Within DFT-r2SCAN, Ce₂Ta₂C₃ (#65) is found to have a volume of 14.7 Å³ per atom.
Gd₂UO₆ (#164) was studied in DFT-HSE06, where its calculated least direct gap equals 3.45 eV.
Ag₂SiTe₃ (#9) was studied in DFT-r2SCAN, where its bulk modulus equals 42 GPa.
SnO(SO₄) (#62) (gap: HSE06, wavelength: 589, thickness: 500) was studied in r2SCAN with independent particles and HSE06's gap, where absorption reaches 1 per μm (remark: 0.52 eV above the gap), where its photon energy at which absorption reaches 1 per μm equals 4.95 eV.
half-Heusler NbIrGe was studied in DFT-r2SCAN, where its shear modulus equals 84 GPa and its Young's modulus equals 222 GPa.
MgZn₂N₂ (#164) (face: (0 0 1)) was studied in DFT-PBEsol, where its share of the equilibrium shape on {001} equals 32 %.
Within r2SCAN+rVV10, Ag₈Hg₄Sn₃MoTe₈Se₈ (#5) is found to have a volume of 29.8 Å³ per atom.
Within DFT-r2SCAN, NiRh₄Ga₃ (#47) is found to have a largest atomic moment of 1.04 μB, a magnetisation of 0.19 T, a size of the spin polarisation at Fermi level of 46 % and a lead of parallel spins over the best other order of 19 meV per magnetic atom.
Within DFT-r2SCAN, Cu₂CdGeTe₂S₂ (#5) is found to have a calculated band gap of 0.39 eV.
Within r2SCAN+rVV10, MnWSb₇(BF₄)₇F₃₆ (#35) (remark: the magnetic order is undecided) is found to have a largest atomic moment of 3.67 μB, a magnetisation of 0.06 T and a lead of parallel spins over the best other order of 0.0 meV per magnetic atom.
The (0001) surface of Zr17N18 (R-3m) was studied in DFT-r2SCAN (remark: on (0001), O next to Zr, H to N), where its energy of H2O's fragments side by side in r2SCAN equals -1.54 eV.
Within r2SCAN+rVV10, Ga₃Se₂S (#63) is found to have a shear modulus of 20 GPa and a Young's modulus of 51 GPa.